When the (100) surface of TiW (P21/m) (10.9 Å film) is calculated with LDA (remark: doubtful: it includes the strain energy of another functional's geometry), the γ$_{surf}$ is 2.78 J m⁻². We ran LDA on the (11-20) surface of Sn2SeTe (R-3m) (6.5 Å film) and found that its electron work function is 4.56 eV. When the (10-10) surface of NbTiN2 (P-3m1) (10.1 Å film) is calculated with PBEsol, the electronic DOS in a window of about ±0.2 eV centered on the Fermi energy is 0.542 states/eV per atom. We ran r2SCAN+D3(BJ) on an Al dopant on a Si site (Al$_\text{Si}$) in hexagonal O4 Si1 Ti1 (P-6m2, #187) (sublattice concentration 1/6) (remark: doubtful) and found that its total magnetic moment per cell is 1 μ_B. When a (001)-oriented monoclinic Co1 Ir1 Si2 surface (P2$_1$, #4) (d$_{slab}$ = 13.9 Å) is calculated with PBE, the electron work function is 4.61 eV. We ran PBEsol on a (11-20)-oriented hexagonal Al1 B2 surface (P6/mmm, #191) (d$_{slab}$ = 9.0 Å) and found that its average nearest-neighbor distance is 1.914 Å, its film thickness t from the outermost nuclear positions is 7.940 Å and its minimum distance between any two atoms is 1.661 Å. When Cu (Fm-3m) is measured, the mean surface energy is 1.67 J/m² (near melting point). We ran r²SCAN on a (0001)-oriented hcp Cu surface (d$_{slab}$ = 8.2 Å) and found that its γ$_{surf}$ is 1.56 J m⁻². We ran LDA on a (110)-oriented orthorhombic Fe1 Ni2 Pt1 surface (Pmmm, #47) (d$_{slab}$ = 4.2 Å) (remark: doubtful: it includes the strain energy of another functional's geometry) and found that its γ$_{surf}$ is 2.51 J m⁻². We ran PBEsol on an atomically thin sheet of monoclinic Nb1 S2 Se2 Sn1 (Pm, #6) (3L) and found that its electron work function is 5.47 eV. When a (11-20)-oriented trigonal Al1 As3 Ga1 In1 surface (P3m1, #156) (d$_{slab}$ = 8.3 Å) is calculated with PBE, the ionisation energy is 5.09 eV. We ran PBEsol on neutral antisite Ti on the Nb sublattice (Ti$_\text{Nb}$) in cubic Nb1 Ru2 Ti1 (Fm-3m, #225) (supercell of 32 atoms) and found that its mean outward NN displacement Δr around the defect is -0.024 Å and its max. displacement of host atoms is 0.024 Å. When a (001)-oriented monoclinic Al2 In1 O6 Sc1 surface (P2$_1$/c, #14) (d$_{slab}$ = 5.1 Å) is calculated with r²SCAN, the EA is 3.70 eV.